First-principles data

When a shorted capacitor of polar (Pca21) HfO2 (001) between Ir(111) electrodes (8 cation planes thick, fcc Ir strained to fit the film, abrupt single-domain model, polarization counted from cubic fluorite) is calculated with RPBE on r2SCAN+rVV10 geometries (remark: the same calculation in HSE06 missed its lab check; the electrode is strained by up to 6.4%), the electron barrier (interface that the polarization points away from) is 2.66 eV, the electron barrier (interface that the polarization points toward) is 2.72 eV, the hole barrier (interface that the polarization points away from) is 1.91 eV and the hole barrier (interface that the polarization points toward) is 1.85 eV.
We ran HSE06-D3(BJ)//r2SCAN+rVV10 on the reaction O-H* + Hf(NMe2)4 → O-Hf(NMe2)3* + HNMe2 (Hf(NMe2)4 = tetrakis(dimethylamido)hafnium) at a full inhibitor layer of butanethiol (bound by BuSH + OH* → C4H9S* + H2O; 5.2 per nm²), less one molecule per cell, on a-InGaZnO4 with a surface OH coverage of 6.9 per nm² (surface cell area 1.16 nm²) (remark: not checked against measurements; a surface atom is drawn up, over an unknown barrier; one patch of a glass that a learned potential made; the slab has a lower form) and found that its reaction energy (from the separated reactants to the adsorbed products) is 0.33 eV and its reaction energy (from the separated reactants to the separated products) is -0.01 eV.
When monoclinic (P21/c) Hf0.5Zr0.5O2 with Ta on 6.25% of the cation sites and N on 3.12% of the anion sites (stress-free, one quasi-random Hf15Zr15Ta2O62N2 cell) is calculated with r2SCAN (remark: not checked against measurements), the shortest edge of the pseudocubic cell is 5.128 Å, the middle edge of the pseudocubic cell is 5.186 Å and the longest edge of the pseudocubic cell is 5.316 Å.
When a Ga-site vacancy (V_Ga) in beta-Ga2O3 [C2/m] (charge +1, spin 1, on the Ga site with 4 O at a mean 1.84 Å, about C1 symmetry, nucleus: Ga with 6 O at 1.91 to 2.17 Å, 4.48 Å from the atom with the most spin) is calculated with r2SCAN on HSE06 geometries (remark: a lower, rearranged state exists; the state is in doubt), the quadrupole coupling eQVzz/h of ⁶⁹Ga is 24.0 MHz and the net spin on the atom (in its Voronoi cell) is -0.001 electrons.
When the reaction OMe* → H2C=O* + H* (ligand's decomposition on a metal; following MeOH → OMe* + H) on bare Mo(110) (1.12 nm² cell) is calculated with r2SCAN+rVV10, the activation barrier is 0.88 eV and the reverse barrier is 0.73 eV.
When NH3 on Cl- and NH-terminated β-Si3N4(0001) (6.0 and 6.0 per nm², respectively) (0.67 intact molecules per nm²) is calculated with r2SCAN+rVV10, the shortest nonbonded distance from adsorbate N to surface Cl is 3.29 Å and the largest change in N-H bond length on adsorption is 0.001 Å.
When gaseous BuPO3H2 (name: butylphosphonic acid) is calculated with ωB97M-V//ωB97X-D3(BJ), the O 2p share of the orbital emptied by vertical ionization is 71 %, the C 2p share of the orbital emptied by vertical ionization is 20 % and the root-mean-square radius of the orbital emptied by vertical ionization is 1.8 Å.
When an O atom (bonded to 4 In; to 3 In and 1 Zn without the defect; 2.35 Å from the defect) at an O vacancy holding one H (charge -1; as H on metal; the missing O was bonded to 3 In and 1 Zn; nearest metals Ga at 1.7 Å, In at 1.7 Å, In at 2.5 Å, In at 2.9 Å and Zn at 3.2 Å) in amorphous In-Ga-Zn-O (In:Ga:Zn = 4:1:1) is calculated with HSE06 on r2SCAN geometries (remark: such values missed their lab check; a learned potential made the glass; metals trap two of the electrons, and in HSE06 such forms are almost never as stable as charge +1), the quadrupole coupling C_Q of ¹⁷O is -2.36 MHz.
When the reaction Cu(hfac)2(g) + 8/3 Al(CH3)3(g) → CuAl2(s) + 2/3 Al(hfac)(CH3)2(g) + 4/3 CF2CCHCCF(g) + 8/3 CO(g) + 4 CH4(g) + 4 HF(g) (hfac: hexafluoroacetylacetonate) is calculated with ωB97M-V with measured sublimation enthalpies and rev-vdW-DF2's formation energy of the solid (remark: this method missed its lab check), the reaction enthalpy at 298 K is 3.63 eV.
When the gas-phase dissociative electron attachment e⁻ + InMe2(NiPr2) → InMe(NiPr2) + CH3⁻ is calculated with r2SCAN-D4//ωB97X-D3(BJ) (remark: not checked against measurements), the thermochemical threshold energy at 0 K is 2.54 eV.
We ran r2SCAN+rVV10 on an isolated slab with 4 metal-atom layers built from bulk ferroelectric Pca21 Hf0.5Zr0.5O2 in the (100) orientation (polar axis along c, alternating Hf and Zr planes, 2 H2O adsorbed per 26 Å² surface cell on each side) (remark: not checked against measurements) and found that its polar displacement in the film's middle as a share of the bulk's (along the bulk's direction) is 99 %, its polar displacement of the cations relative to the anions in the film's middle (in-plane magnitude) is 0.287 Å and its polar displacement of the cations relative to the anions in the film's middle (toward the positive face) is 0.006 Å.
We ran harmonic transition-state theory on r2SCAN+rVV10//rev-vdW-DF2 on the reaction Ru(cyclo[CCHCHCHCH])(Cp)* → Ru(Cp)* + cyclo[CCHCHCHCH]* on Ru(10-11) (remark: the same calculation in rev-vdW-DF2 missed its lab check on barriers) and found that its log10 of the forward rate constant in s⁻¹ (200 °C) is 6.6, its log10 of the forward rate constant in s⁻¹ (300 °C) is 7.7, its log10 of the forward rate constant in s⁻¹ (400 °C) is 8.4 and its log10 of the backward rate constant in s⁻¹ (300 °C, per site at unit coverages) is 6.5.
We ran ωB97M-V//ωB97X-D3(BJ) on gaseous Co(CO)(PH3) (name: carbonyl(phosphine)cobalt) (remark: not checked against measurements; a ground state's spin is unsure; spin-contaminated; a structure keeps a stray imaginary mode) and found that its adiabatic electron affinity is 0.01 eV.
We ran HSE06 on a Si-on-C antisite defect (Si_C) in 4H-SiC (at the k site of C, total magnetic moment 1 μ_B for q = +1 and 0 μ_B for q = 0) and found that its transition level above valence band (+1/0) is 0.30 eV and its transition level below conduction band (+1/0) is 2.84 eV.
When a freestanding (111) film of cubic-phase CeO2 (fluorite, space group Fm-3m) with a thickness of 5 cation layers (H2O coverage of 3 per 51 Å² on each side) is calculated with r2SCAN+rVV10 (remark: this method missed its lab check), the surface energy (mean of both faces, relative to the crystal and free H2O at 0 K) is 0.29 J/m2 and the energy change from the bare film (per H2O taken up, negative if favorable) is -0.808 eV.
When an unsupported (110) film with a thickness of 1.13 nm, made of cubic CoSi2 [Fm-3m] (slab of 6 atomic layers, ordered O adlayer (5 atoms/nm²) on the top surface, 300 K, transport along [001]) is calculated with PBEsol on rescaled r2SCAN geometries (remark: not checked against measurements), the ballistic conductance per width (Fermi level shifted by -0.2 eV) is 7.14 G₀/nm, the ballistic conductance per width (Fermi level shifted by -0.1 eV) is 6.91 G₀/nm, the ballistic conductance per width (Fermi level shifted by +0.1 eV) is 6.85 G₀/nm and the ballistic conductance per width (Fermi level shifted by +0.2 eV) is 6.15 G₀/nm.
When the gas-phase reaction GaMe2(OEt) → GaHMe2 + MeCHO is calculated with r2SCAN-D4//PBE0-D3(BJ) (remark: not checked against measurements; the saddle lies below the separated products), the activation enthalpy at 298 K (one step) is 114.1 kJ/mol.
When an In atom (with a share of the trapped electrons; neighbours O at 2.21, 2.21, 2.26, 2.30 and 2.37 Å; nearest metal In at 3.22 Å; 1.79 Å from the defect) at an O vacancy (charge 0; the missing O was bonded to 3 In; nearest metals In at 1.7 Å, In at 1.8 Å, In at 2.8 Å, In at 3.3 Å and In at 3.7 Å) in amorphous In-Zn oxide (In:Zn = 2:1) is calculated with HSE06 on r2SCAN geometries (remark: such values missed their lab check, which had only other elements; a learned potential made the glass), the quadrupole coupling C_Q of ¹¹⁵In is 143 MHz and the field-gradient asymmetry η is 0.68.
When a free-standing (001) film of 6 cation layers cut from θ (C2/m) Al2O3 (indexed on a 11.8 × 2.9 × 5.6 Å cell, 2×1 cell, with 3 H2O taken up on each face per 34 Å² cell) is calculated with r2SCAN on r2SCAN+rVV10 geometries (remark: not checked against measurements), the energy relative to the bulk α (corundum, R-3c) phase and free H2O at 0 K is -32.9 meV per cation and the energy of the crystal that it was cut from relative to the bulk α (corundum, R-3c) phase is 54.6 meV per cation.
When a Si substitutional on Zn (Si_Zn) in ZnO (defects of charge +2, no scattering by free electrons or holes, mean over crystal directions) is calculated with PBEsol (partly with r2SCAN force constants) + T-matrix and Boltzmann transport (remark: the same calculation in r2SCAN missed its lab check on dopants that give free carriers; the defect's scattering is probably a little low), the lattice thermal conductivity at 300 K (1e17 defects/cm³) is 46.4 W/(m K), the lattice thermal conductivity at 300 K (1e18 defects/cm³) is 46.2 W/(m K), the lattice thermal conductivity at 300 K (1e19 defects/cm³) is 44.2 W/(m K), the lattice thermal conductivity at 300 K (1e20 defects/cm³) is 33.5 W/(m K) and the lattice thermal conductivity at 300 K (1e21 defects/cm³) is 15.3 W/(m K).
We ran r2SCAN+rVV10 on one He atom in GeS2 with an amorphous structure (in the limiting constriction of one cell, whose centre lies 2.25 Å from the nearest atom of the undistorted network, shortest contact 2.66 Å for He···S) (remark: a learned potential made the glass) and found that its length of the hop over the barrier is 5.3 Å, its largest net move of an atom of the glass in the hop over the barrier is 0.3 Å, its barrier of that single hop from its shallower side (at coarser settings) is 0.10 eV and its barrier of that single hop from its deeper side (at coarser settings) is 0.36 eV.
We ran r2SCAN-D4//ωB97X-D3(BJ) on the gas-phase reaction HfCp2Cl2 + SiH3NHSiH3 → Hf(N(SiH3)2)Cp2Cl + HCl (second reactant: a molecular model of an imide bridge; surface modeled: silicon nitride) (remark: not checked against measurements) and found that its reaction enthalpy at 298 K is 84.7 kJ/mol.
When an added chlorine atom in amorphous WN (average over simulation cells, zero-point energy not included) is calculated with RPBE on rescaled r2SCAN geometries (remark: not checked against measurements; a most stable site has a host atom moved to another place, and a lower one may have been missed; the glass itself settled at a site, which makes this unsure; a learned potential made the glass), the solution energy at the most stable site (per atom, from Cl2 gas) is 0.43 eV.
We ran transition-state theory on CCSD(T)//PBE0-D3(BJ) on the gas-phase reaction Ba(OiPr)2 → Ba(OH)(OiPr) + propene (remark: not checked against measurements) and found that its log10 of the high-pressure rate constant in s⁻¹ (200 °C) is -14.9, its log10 of the high-pressure rate constant in s⁻¹ (300 °C) is -9.9 and its log10 of the high-pressure rate constant in s⁻¹ (400 °C) is -6.4.